Simulation summary

DD-RSH-CAM predicts that Bi<sub>Zn</sub> in ordered Mg<sub>0.125</sub>Zn<sub>0.875</sub>Se (space group #216) (chemically ordered alloy, 4b site, 4 Se neighbors, mean bond length 2.47 Å) (remark: spin-orbit coupling matters here, and is left out; a charge may not be stable; a lower state may be missing) has a transition level above valence band (+2/+1) of 0.29 eV and a transition level below conduction band (+2/+1) of 2.91 eV.
rev-vdW-DF2 predicts that P substituting for O in free-standing monolayer BiOCl (remark: such values missed their lab check) has a transition level above valence band (+2/+1) of 1.56 eV, a transition level below conduction band (+2/+1) of 1.19 eV, a transition level relative to the vacuum level (+2/+1) of -6.10 eV, a transition level above valence band (-1/-2) of 3.61 eV, a transition level below conduction band (-1/-2) of -0.86 eV and a transition level relative to the vacuum level (-1/-2) of -4.05 eV.
r2SCAN predicts that Zn<sub>Ga</sub>–Ga<sub>As</sub> in zinc blende AsGa (space group #216) (minimum-energy configuration at every charge state) has a transition level above valence band (0/-1) of 0.19 eV, a pressure coefficient of the transition level's height above the valence band (0/-1) of -1 meV/GPa and a pressure coefficient of the transition level's depth below the conduction band (0/-1) of 112 meV/GPa.
HISS gives Ni<sub>i</sub>–Bi<sub>Si</sub> in diamond cubic Si (space group #227) (μ<sub>tot</sub>(q = +1) = 0 μB, μ<sub>tot</sub>(q = 0) = 1 μB) (remark: the pair isn't bound at some charges; depends on the cell's size; this method missed its lab check) a transition level above valence band (+1/0) of 1.35 eV and a transition level below conduction band (+1/0) of 0.07 eV.
r2SCAN with HSE06 band edges predicts that Co<sub>Ta</sub> in B-O<sub>5</sub>Ta<sub>2</sub> (space group #15) (remark: less sure for a partly filled d or f shell; an unsure finite-size correction; the host's gap is unsure; this method missed its lab check) has a transition level above valence band (+5/+3) of 0.83 eV and a transition level below conduction band (+5/+3) of 3.91 eV.
HSE06 gives C on O's site next to Sn on Hf's site in monoclinic HfO2 (space group P21/c) (on the O site with 3 Hf neighbours at a mean 2.08 Å, net spin 0 μB at charge +2 and 1 μB at charge +1, in a metastable form at charge +1) (remark: it has rearranged away from the named sites; one charge is never the lowest (negative U)) a transition level above valence band (+2/+1) of 4.70 eV and a transition level below conduction band (+2/+1) of 1.02 eV.
G0W0@r2SCAN + r2SCAN+rVV10 relaxation energies gives Sn on Te's site in Mg3CdTe4 (space group P-43m) (an ordered alloy) (remark: spin-orbit coupling matters here, and is left out; a charge may not be stable; the host's gap may be too narrow; not converged with the cell's size; not checked against measurements) a transition level above valence band (-1/-2) of 2.85 eV.
PBEsol on r2SCAN geometries gives an Ir atom dissolved interstitially in amorphous Si<sub>4</sub>O<sub>5</sub>N<sub>2</sub> (averaged over the lowest-energy site in each cell) (remark: not checked against measurements; a learned potential made the glass; inside a band) a transition level above valence band (+3/+2) of -0.81 eV.
DD-RSH-CAM + a hydrogenic model with r2SCAN's band mass predicts that S<sub>As</sub> in ordered AlSb<sub>0.125</sub>As<sub>0.875</sub> (space group #216) (site 24g of an ordered alloy, 4 Al neighbours, ⟨d⟩ = 2.47 Å) (remark: this method missed its lab check) has a transition level above valence band (+1/0) of 1.75 eV and a transition level below conduction band (+1/0) of 0.03 eV.
r2SCAN predicts that V<sub>O</sub>–Ga<sub>Al</sub> in alpha-Al<sub>2</sub>O<sub>3</sub> (minimum-energy configuration at every charge state) (remark: its two charges lie on unlike sites or axes; not checked against measurements) has a transition level above valence band (+2/0) of 2.40 eV, a pressure coefficient of the transition level's height above the valence band (+2/0) of -16 meV/GPa and a pressure coefficient of the transition level's depth below the conduction band (+2/0) of 66 meV/GPa.
HSE06 predicts that H<sub>i</sub>–Fe<sub>Ga</sub> in wurtzite GaN (N↑ − N↓ equivalent to 5 μB at q = +1 and 4 μB at q = 0, higher-lying local minimum at q = +1) has a transition level above valence band (+1/0) of 1.07 eV and a transition level below conduction band (+1/0) of 2.14 eV.
r2SCAN predicts that V<sub>O</sub>–Sn<sub>In</sub> in c-In<sub>2</sub>O<sub>3</sub> (on In bonded to 6 O at 2.19 Å on average, magnetization 0 μB per cell at charge +3 and 1 μB per cell at charge +2) (remark: one charge is never the lowest (negative U); the pair isn't bound at some charges; this method missed its lab check) has a transition level above valence band (+3/+2) of 1.36 eV and a transition level below conduction band (+3/+2) of 0.31 eV.
HSE06 predicts that Ca on Ga's site in GaAl3P4 (space group P-43m) (an ordered alloy) (remark: not converged with the cell's size; not checked against measurements) has a transition level above valence band (0/-1) of 0.37 eV and a transition level below conduction band (0/-1) of 1.93 eV.
DD-r2SCAN predicts that Ga<sub>Mg</sub> in MgO (space group #225) (μ<sub>tot</sub>(q = 0) = 1 μB, μ<sub>tot</sub>(q = -1) = 0 μB) (remark: one charge is never the lowest (negative U)) has a transition level above valence band (0/-1) of 6.76 eV and a transition level below conduction band (0/-1) of 1.87 eV.
DD-RSH-CAM predicts that Pd<sub>In</sub> in ordered In<sub>0.25</sub>Al<sub>0.75</sub>P (space group #215) (chemically ordered alloy) (remark: less sure for a partly filled d or f shell; a charge may not be stable) has a transition level above valence band (+2/+1) of 0.03 eV and a transition level below conduction band (+2/+1) of 2.52 eV.
r2SCAN predicts that Sb<sub>N</sub> in wurtzite AlN (space group #186) (μ<sub>tot</sub>(q = +3) = 3 μB, μ<sub>tot</sub>(q = +2) = 2 μB) (remark: the spin is unsure; this method missed its lab check) has a transition level above valence band (+3/+2) of 0.39 eV and a transition level below conduction band (+3/+2) of 4.51 eV.